hexagonal AuBaO2 (#194), (11-20) slab, 8.4 Å thin film by WC (remark: doubtful: it includes the strain energy of another functional's geometry) -> surface energy σ 0.4 J m-2
trigonal Sn4GeSe10 (#164) by HISS -> calculated width of the largest electronic gap close to EF 0.935 eV, calculated gap between the highest occupied and lowest unoccupied levels 0.935 eV
cubic Sn2Pd3S2 (#199), neutral Sn-on-S antisite (SnS), pure-element reservoirs, 28-atom supercell by r2SCAN+D3(BJ) -> E_f 0.9 eV
hexagonal ZnPtSr (#187), (11-20) slab, 8.6 Å thin film by DFT-r2SCAN -> work function Φ 3.1 eV
orthorhombic AlInBP3 (#44) by DFT-PBEsol -> bulk elastic modulus 95 GPa
hexagonal RuSc6Ge2 (#189), (10-10) slab, 12.5 Å thin film by DFT-HSE06 -> work function Φ 2.9 eV
tetragonal PdPt2Ti2 (#127), (100) slab, 14.6 Å thin film by MACE-MPA-0 (machine-learned potential) -> surface energy σ 1.8 J m-2
trigonal discandium carbide (#164), vanadium on the Sc site, 1 of 18 replaced by v2-sregTM -> D(E) averaged from about 0.4 eV below to about 0.4 eV above EF 0.867 states/eV per atom
Pd3La3Ge, (010) film, ≈9-Å-thick layer with the outermost La substituted by Sc, indices in the ordered crystal's lattice basis by DFT-PBEsol -> work function Φ 3.6 eV
monoclinic Al2AsSb (#8) by DFT-PBEsol -> a 7.732 Å, b-axis lattice constant 25.64 Å, lattice parameter c 3.797 Å
tetragonal V2HfCaO8 (#119) by PET-OMAD-S (machine-learned potential) -> average volume per atom 12 Å3/atom
gadolinium tritelluride, I on the Te site (ITe) (6-fold site) in a sheet, 1 of 24 replaced by HISS (remark: doubtful) -> spin polarization near the Fermi level 2.41 %
orthorhombic zinc metagermanate (#62), (100) slab, 5.1 Å thin film by DFT-HSE06 -> mean distance to the closest neighbouring atom 1.846 Å, film thickness t from the outermost nuclear positions 4.462 Å, minimum nearest-neighbour distance 1.775 Å
tetragonal MoV (#129), (100) slab, 12.2 Å thin film by MS-B86bl (remark: doubtful: it includes the strain energy of another functional's geometry) -> surface energy σ 3.3 J m-2
InSe2, sheet by DFT-PBEsol -> ionization potential 5.5 eV
rhombohedral Zn2IrSr (#166), (10-10) slab, 9.9 Å thin film by DFT-HSE06 -> work function Φ 3.4 eV
Al3Fe4, (001) film, approx. thickness: 10 Å, orientation: {100} (parent cubic basis), substitution: Si for outermost Al by DFT-PBEsol -> work function Φ 4.5 eV
trigonal CoScCs2Br6 (#164), neutral Br monovacancy (VBr), 30-atom supercell by AM05 -> calculated width of the largest electronic gap close to EF 0.419 eV, calculated gap between the highest occupied and lowest unoccupied levels 0.419 eV
orthorhombic Al6Fe5Mn (#65), (010) slab, 12.1 Å thin film by DFT-r2SCAN -> D(E) averaged from about 0.2 eV below to about 0.2 eV above EF 0.524 states/eV per atom, spin polarization near the Fermi level -28.53 %, largest local spin magnetic moment μ_spin 3.288 μ_B
monoclinic AuAgK2S2 (#12), (010) slab, 9.5 Å thin film by DFT-PBEsol -> calculated Eg 2.0 eV
cubic MoV2Ti (#216), (110) slab, 4.3 Å thin film by DFT-PBEsol -> surface energy σ 2.5 J m-2
hexagonal SnPtMg (#189), (10-10) slab, 10.7 Å thin film by DFT-r2SCAN -> D(E) averaged from about 0.2 eV below to about 0.2 eV above EF 0.368 states/eV per atom
Sc5Ir4Ga (P4/mmm), neutral Ga-on-Ir antisite (site 1 of 2), 40-atom cell by DFT-PBEsol -> calculated gap between the highest occupied and lowest unoccupied levels 0.000 eV
Rh3PtGa2 (P2/m), neutral Pt vacancy, 24-atom cell by r2SCAN+rVV10 -> D(E) averaged from about 0.4 eV below to about 0.4 eV above EF 0.704 states/eV per atom